Computed values

Compound  Symmetry  Theory  Result
CsCl-type TiCo  -  r2SCAN  root-mean-square displacement of Ti along one axis at 0 K 0.041 Å; root-mean-square displacement of Co along one axis at 0 K 0.041 Å
ordered In₀.₅Al₀.₅Sb  R3m  r2SCAN+rVV10  root-mean-square displacement of In along one axis at 0 K 0.043 Å; root-mean-square displacement of Al along one axis at 0 K 0.055 Å; root-mean-square displacement of Sb along one axis at 0 K 0.040 Å
silver oxide Ag₂O₃  Fdd2  r2SCAN  root-mean-square displacement of Ag along one axis at 0 K 0.034 Å; root-mean-square displacement of O along one axis at 0 K 0.056 Å
HfFeSi  Pnma  r2SCAN  root-mean-square displacement of Hf along one axis at 0 K 0.028 Å; root-mean-square displacement of Fe along one axis at 0 K 0.040 Å; root-mean-square displacement of Si along one axis at 0 K 0.044 Å